Simulation summary

In4AlAsSb4 (Cm, no. 8), Cd_In (site 1 of 4), 1 of 12 replaced | r²SCAN | substitution energy: 0.6 eV